Computed values

trigonal Al3SiCN3 (P3m1, No. 156), (10-10) surface by DFT (r2SCAN) (remark: may be polar) → surface formation energy 2.6 J m-2
CaPbO3 (Pnma), (010) surface by DFT (r2SCAN) → surface formation energy 1.1 J m-2
Li2BaSrH6 (Fm-3m), (211) surface by DFT (r2SCAN) → surface formation energy 0.7 J m-2
A15 Nb3Te, (100) surface by DFT (LDA) → surface formation energy 2.1 J m-2
orthorhombic CsAu3Si2 (Pmmn, No. 59), (101) surface by DFT (r2SCAN) → surface formation energy 0.6 J m-2
monoclinic InAsTe3 (P21/m, No. 11), (001) surface by r2SCAN+rVV10 → surface formation energy 0.2 J m-2
orthorhombic Na2PtS2 (Cmc21, No. 36), (011) surface by r2SCAN+rVV10 (remark: may be polar) → surface formation energy 0.7 J m-2
rhombohedral Pd15P2 (R-3, No. 148), (10-14) surface by r2SCAN+rVV10 → surface formation energy 1.8 J m-2
monoclinic LaNi3PdGa (P2/m, No. 10), (111) surface, no spin by DFT (r2SCAN) → surface formation energy 1.6 J m-2
rhombohedral ScZrMnNi3 (R3m, No. 160), (0001) surface by DFT (r2SCAN) → surface formation energy 1.9 J m-2
SrBi2Ta2O9 (I4/mmm), (101) surface by DFT (r2SCAN) → surface formation energy 1.0 J m-2
orthorhombic W2Mo3Si3 (Ibam, No. 72), (001) surface by DFT (r2SCAN) → surface formation energy 2.4 J m-2
trigonal ScHfN (P3m1, No. 156), (10-11) surface by DFT (r2SCAN) → surface formation energy 1.5 J m-2
trigonal SrZn2Sb2 (P-3m1, No. 164), (10-12) surface by DFT (r2SCAN) → surface formation energy 0.5 J m-2
MnNi3Ge2 (P63/mmc), (10-13) surface by DFT (r2SCAN) → surface formation energy 1.4 J m-2
monoclinic Ga5As3Te3 (Cm, No. 8), (001) surface by DFT (r2SCAN) → surface formation energy 0.6 J m-2
monoclinic CoGa3(NO2)4(NO3)16 (C2, No. 5), (100) surface, no spin by r2SCAN+rVV10 → surface formation energy 0.2 J m-2
hexagonal HoMgNi (P-62m, No. 189), (11-20) surface, no spin by DFT (r2SCAN) → surface formation energy 1.1 J m-2
monoclinic CuSi2P3 (Cc, No. 9), (101) surface by r2SCAN+rVV10 → surface formation energy 1.1 J m-2
trigonal Lu8Y7BiO24 (P-3m1, No. 164), (10-11) surface by DFT (r2SCAN) → surface formation energy 1.5 J m-2
monoclinic Sc3SbSe2 (C2/c, No. 15), (131) surface by DFT (r2SCAN) → surface formation energy 0.5 J m-2
monoclinic La2IrGe2 (C2/m, No. 12), (20-1) surface by DFT (r2SCAN) → surface formation energy 0.6 J m-2
Sr2AlO4 (I4/mmm), (001) surface by DFT (r2SCAN) → surface formation energy 0.7 J m-2
monoclinic Zr3ZnGa3 (C2/m, No. 12), (312) surface by DFT (r2SCAN) → surface formation energy 1.8 J m-2